First-principles data

Compound; System; Theory; Remark; Result
hydrogenated a-SiCN containing 39 atom % H (Si36N22C28H54 supercell); reaction Si-C + H2 → Si-H + H-C of one molecule with one Si-C bond, at one 1.92 Å bond picked as typical, with the attacked Si bonded to 2 N and 2 C, and the leaving C to 4 Si at angles of 98°, 106° and 108° to the bond, before the molecule comes; r2SCAN+rVV10; the glass is a bond-switching model; "Bader charge on Si at the site of attack 2.91 e; Bader effective charge of the departing C atom -2.71 e"
porous organosilicate glass (SiCOH) with two methyl groups to three Si (modelled as Si27C18O45H54); reaction Si-O + NH3 → Si-NH2 + H-O of one molecule with one Si-O bond, at one 1.64 Å bond picked for a low transition state, with the attacked Si bonded to 3 O and 1 C, and the leaving O to 2 Si at an angle of 128° to the bond, in the product; r2SCAN+rVV10; the glass is a bond-switching model; "Bader charge on Si at the site of attack 3.12 e; Bader effective charge of the departing O atom -1.50 e; Bader charge on the N atom of the molecule -1.60 e; AIM charge on the hydrogen atom being transferred 0.65 e"